r2SCAN+rVV10 predicts that Sb substituting for Te (site 4 of 5) in Hf2Pt2Se3Te5 (space group Cm) (20% Sb) has a density of electronic states g(E) within roughly 0.4 eV on either side of the Fermi level of 0.231 states/eV per atom. HSE06 hybrid DFT gives a neutral yttrium-site vacancy in Ga2Zn6Y (space group P4/mmm) (36-atom cell) (remark: doubtful) a density of electronic states g(E) within roughly 0.4 eV on either side of the Fermi level of 0.220 states/eV per atom. r2SCAN+SOC predicts that the (010) surface of TaNbW6 (space group Imm2) (11.2 Å film) has a WF of 4.78 eV. DFT (PBEsol) predicts that a (11-20) slab of Al2AgAu2Ca (space group P-3m1) (8.9 Å film) has a surface energy γ of 1.12 J/m^2.